At the transition-state theory on r²SCAN+rVV10 level, tetrakis(dimethylamido)hafnium adsorbed on a full inhibitor layer of phenylphosphonic acid (bound by PhPO3H2 + OH* → PC6H5O3* + H* + H2O; 3.3 per nm²), less one molecule per cell, on a-HfO2 with a surface OH coverage of 6.7 per nm² (surface cell area 1.19 nm²) (remark: not checked against measurements; one patch of a glass that a learned potential made; with estimated vibrations) shows a Arrhenius activation energy of molecular desorption (250 °C) of 0.81 eV, a log10 of the prefactor of molecular desorption in s⁻¹ (250 °C) of 19.1, a log10 of the rate constant of molecular desorption in s⁻¹ (150 °C) of 9.4, a log10 of the rate constant of molecular desorption in s⁻¹ (250 °C) of 11.3 and a log10 of the rate constant of molecular desorption in s⁻¹ (350 °C) of 12.5.
According to transition-state theory on HSE06-D3(BJ)//r²SCAN+rVV10, HfCl4 adsorbed on a full inhibitor layer of (tert-butyl)(dimethylamino)dimethylsilane (bound by SiMe2(tBu)(NMe2) + H* → SiC6H15* + C2H7N; 2.1 per nm²) on a-SiO2 with a surface OH coverage of 4.1 per nm² (surface cell area 1.45 nm²) (remark: not checked against measurements; one patch of a glass that a learned potential made; the slab has a lower form; with estimated vibrations) has a Arrhenius activation energy of molecular desorption (250 °C) of 0.85 eV, a log10 of the rate constant of molecular desorption in s⁻¹ (150 °C) of 7.6, a log10 of the rate constant of molecular desorption in s⁻¹ (250 °C) of 9.6 and a log10 of the rate constant of molecular desorption in s⁻¹ (350 °C) of 10.9.
According to transition-state theory on optB88-vdW//r²SCAN+rVV10, HfCl4 adsorbed on a full inhibitor layer of imidazole (bound by imidazole → C3H3N2* + ½ H2; 4.4 per nm²) on clean ruthenium (0001) surface (surface cell area 1.57 nm²) (remark: not checked against measurements; with estimated vibrations) has a Arrhenius activation energy of molecular desorption (250 °C) of 1.51 eV, a log10 of the rate constant of molecular desorption in s⁻¹ (150 °C) of -1.1, a log10 of the rate constant of molecular desorption in s⁻¹ (250 °C) of 2.4 and a log10 of the rate constant of molecular desorption in s⁻¹ (350 °C) of 4.7.
According to transition-state theory on r²SCAN+rVV10, MoCl5 adsorbed on a full inhibitor layer of benzoic acid (bound by PhCOOH → C7H5O2* + ½ H2; 2.0 per nm²), less one molecule per cell, on clean tungsten (110) surface (surface cell area 1.48 nm²) (remark: not checked against measurements; with estimated vibrations) has a Arrhenius activation energy of molecular desorption (400 °C) of 6.79 eV, a log10 of the prefactor of molecular desorption in s⁻¹ (400 °C) of 18.7, a log10 of the rate constant of molecular desorption in s⁻¹ (250 °C) of -46.8, a log10 of the rate constant of molecular desorption in s⁻¹ (400 °C) of -32.2 and a log10 of the rate constant of molecular desorption in s⁻¹ (550 °C) of -22.9.
At the transition-state theory on rev-vdW-DF2//r²SCAN+rVV10 level, tricarbonyl(trimethylenemethane)ruthenium adsorbed on a full inhibitor layer of diethyl sulfide (bound by Et2S → C2H5S* + C2H5*; 2.2 per nm²), less one molecule per cell, on bare TiN(100) surface (surface cell area 1.78 nm²) (remark: not checked against measurements; with estimated vibrations) shows a Arrhenius activation energy of molecular desorption (250 °C) of 0.91 eV, a log10 of the rate constant of molecular desorption in s⁻¹ (150 °C) of 8.5, a log10 of the rate constant of molecular desorption in s⁻¹ (250 °C) of 10.6 and a log10 of the rate constant of molecular desorption in s⁻¹ (350 °C) of 12.0.
According to transition-state theory on HSE06-D3(BJ)//r²SCAN+rVV10, bis(ethylcyclopentadienyl)ruthenium adsorbed on a full inhibitor layer of aniline (bound by aniline + OH* → C6H6N* + H2O; 3.3 per nm²) on hydroxyl-covered hexagonal La2O3(0001) (OH coverage 10.0 nm⁻²) (surface cell area 1.20 nm²) (remark: not checked against measurements; the slab has a lower form; the surface has many forms, and lower ones may exist; with estimated vibrations) has a Arrhenius activation energy of molecular desorption (250 °C) of 0.75 eV, a log10 of the rate constant of molecular desorption in s⁻¹ (150 °C) of 9.3, a log10 of the rate constant of molecular desorption in s⁻¹ (250 °C) of 11.0 and a log10 of the rate constant of molecular desorption in s⁻¹ (350 °C) of 12.2.
At the transition-state theory on r²SCAN+rVV10 level, MoO2Cl2 adsorbed on a full inhibitor layer of benzoic acid (bound by PhCOOH → C7H5O2* + ½ H2; 2.0 per nm²) on clean molybdenum (110) surface (surface cell area 1.54 nm²) (remark: not checked against measurements; with estimated vibrations) shows a Arrhenius activation energy of molecular desorption (400 °C) of 2.38 eV, a log10 of the prefactor of molecular desorption in s⁻¹ (400 °C) of 18.2, a log10 of the rate constant of molecular desorption in s⁻¹ (250 °C) of -4.8, a log10 of the rate constant of molecular desorption in s⁻¹ (400 °C) of 0.4 and a log10 of the rate constant of molecular desorption in s⁻¹ (550 °C) of 3.6.
At the transition-state theory on r²SCAN+rVV10 level, tricarbonyl(trimethylenemethane)ruthenium adsorbed on a full inhibitor layer of thiophene (bound by thiophene → C4H3S* + ½ H2; 4.7 per nm²) on clean copper (111) surface (surface cell area 1.48 nm²) (remark: not checked against measurements; with estimated vibrations) shows a Arrhenius activation energy of molecular desorption (250 °C) of 0.48 eV, a log10 of the prefactor of molecular desorption in s⁻¹ (250 °C) of 17.6, a log10 of the rate constant of molecular desorption in s⁻¹ (150 °C) of 11.8 and a log10 of the rate constant of molecular desorption in s⁻¹ (250 °C) of 12.9.